First-principles data

Task: estimate the DFT-LDA result for an Ir-for-Si substitution in Si₂N₂O [No. 36] (site fraction 1/24) (remark: doubtful: it includes the strain energy of another functional's geometry).
Answer: substitution energy E_sub 8.64 eV

Q: What does GGA-PBEsol give for an In-for-Zn substitution in kesterite Cu₂ZnGeTe₄ (site fraction 1/4)?
A: The substitution energy E_sub is 0.47 eV.

Task: estimate the GGA-PBEsol result for substitutional Ni (site 1 of 2) in ST12 Ge (site fraction 1/48) (remark: doubtful).
Answer: substitution energy E_sub 1.20 eV

Q: What does GGA-PBEsol give for a Cl-for-I substitution (3-fold site) in CsTlI₄ [No. 14] (site fraction 1/16)?
A: The substitution energy E_sub is -0.37 eV.

Q: What does r²SCAN give for a Cl-for-Se substitution (next to 6 La) in La₄YSe₅ [No. 139] (site fraction 1/25)?
A: The substitution energy E_sub is 0.85 eV.

Task: estimate the DFT-LDA result for a Se-for-Mo substitution in MoAs₂ [No. 12] (site fraction 1/12) (remark: doubtful: it includes the strain energy of another functional's geometry).
Answer: substitution energy E_sub 3.46 eV

Q: What does SCAN+rVV10 give for a Sn-for-Ga substitution in GaAl₂AsSb₂ [No. 119] (site fraction 1/5) (remark: doubtful: it includes the strain energy of another functional's geometry)?
A: The substitution energy E_sub is 1.27 eV.

Q: What does GGA-PBEsol give for P substituting for S (site 1 of 3) in Zn2SSe [Cm] (1 in 9)?
A: The substitution energy E_sub is 2.22 eV.

Q: What does HSE give for a Mn-for-Co substitution in Ir₇Co [No. 225] (site fraction 1/4)?
A: The substitution energy E_sub is -0.30 eV.

Q: What does HSE give for a Si-for-Hg substitution in beta-HgS (site fraction 1/27) (remark: doubtful: it includes the strain energy of another functional's geometry)?
A: The substitution energy E_sub is -0.06 eV.

Q: What does r²SCAN give for a Na-for-Rb substitution in perovskite RbUO₃ (site fraction 1/8)?
A: The substitution energy E_sub is 0.57 eV.

Q: What does vdW-DF3-opt2 give for a Sn-for-C substitution (site 3 of 3) in Ge₃SiC₄ [No. 8] (site fraction 1/16) (remark: doubtful: it includes the strain energy of another functional's geometry)?
A: The substitution energy E_sub is 2.35 eV.

Q: What does DFT-LDA give for a Ge-for-Ga substitution (site 4 of 6) in Ga₃P₂As [No. 156] (site fraction 1/18) (remark: doubtful: it includes the strain energy of another functional's geometry)?
A: The substitution energy E_sub is 1.39 eV.

Q: What does MACE-MPA-0 (machine-learned potential) give for a Bi-for-Si substitution in TaSi₂ [No. 153] (site fraction 1/18)?
A: The substitution energy E_sub is 3.45 eV.

Q: What does N12 give for a Pb-for-In substitution (6-fold site) in MgSnIn₄S₈ [No. 160] (site fraction 1/8) (remark: doubtful: it includes the strain energy of another functional's geometry)?
A: The substitution energy E_sub is 0.43 eV.

Task: estimate the r2SCAN-L result for a Te-for-P substitution in SrGaP [No. 62] (site fraction 1/8) (remark: doubtful: it includes the strain energy of another functional's geometry).
Answer: substitution energy E_sub 0.34 eV

Task: estimate the GGA-PBEsol result for a Co-for-Pd substitution in SmPdP [No. 194] (site fraction 1/8) (remark: doubtful).
Answer: substitution energy E_sub 0.77 eV

Q: What does r2SCAN+D3(BJ)-ATM+SOC give for a Ge-for-Al substitution (site 5 of 6) in Al₃N₂P [No. 8] (site fraction 1/36) (remark: doubtful)?
A: The substitution energy E_sub is 3.12 eV.

Task: estimate the r2SCAN+SOC result for a Cu-for-Pd substitution in YPdZnGe₂ [No. 119] (site fraction 1/5).
Answer: substitution energy E_sub 1.03 eV

Q: What does SCAN+rVV10 give for a Be-for-Mg substitution (2-fold site) in MgB₇ [No. 12] (site fraction 1/8) (remark: doubtful: it includes the strain energy of another functional's geometry)?
A: The substitution energy E_sub is 1.51 eV.

Q: What does r2SCAN+rVV10 give for Se substituting for In in wurtzite InAs [P63mc] (1 in 18) (remark: doubtful)?
A: The substitution energy E_sub is 2.86 eV.

Task: estimate the r2SCAN+rVV10 result for Cs substituting for Ba (7-fold site) in Ba2MgAs2 [Cmc21] (1 in 12).
Answer: substitution energy E_sub 2.77 eV

Q: What does HSE give for a Pb-for-Al substitution in Zr₅AlSn₃ [No. 193] (site fraction 1/4)?
A: The substitution energy E_sub is 0.76 eV.

Q: What does r2SCAN+SOC give for Se substituting for P in rock-salt ScP [Fm-3m] (1 in 27) (remark: doubtful: it includes the strain energy of another functional's geometry)?
A: The substitution energy E_sub is -1.06 eV.

Q: What does PET-OMat-S (machine-learned potential) give for an Ag-for-Ni substitution in YRh₂NiB [No. 10] (site fraction 1/6)?
A: The substitution energy E_sub is 0.95 eV.

Task: estimate the r²SCAN result for Au substituting for Pb in zero-dimensional perovskite Cs4PbBr6 [R-3c] (1 in 4).
Answer: substitution energy E_sub 3.15 eV

Q: What does HSE give for an In-for-Sn substitution (site 6 of 6) in Sn₃Ge₂ [No. 8] (site fraction 1/18) (remark: doubtful: it includes the strain energy of another functional's geometry)?
A: The substitution energy E_sub is -0.06 eV.

Q: What does mBEEF give for a Fe-for-Co substitution in CoC₄N₆ [No. 58] (site fraction 1/4) (remark: doubtful: it includes the strain energy of another functional's geometry)?
A: The substitution energy E_sub is -0.19 eV.

Task: estimate the rev-vdW-DF2 result for Cl substituting for As in zinc-blende AlAs [F-43m] (1 in 27) (remark: doubtful).
Answer: substitution energy E_sub 1.70 eV

Task: estimate the GGA-PBEsol result for a Ga-for-Ge substitution in Co₆BGe₂ [No. 189] (site fraction 1/6).
Answer: substitution energy E_sub 0.09 eV

Q: What does SCAN give for Li substituting for Na in NaAlPb2O6 [R3] (1 in 4) (remark: doubtful: it includes the strain energy of another functional's geometry)?
A: The substitution energy E_sub is -0.51 eV.

Task: estimate the r2SCAN+rVV10 result for Sn substituting for Ge in GeSe2 [I-42d] (1 in 10).
Answer: substitution energy E_sub -0.19 eV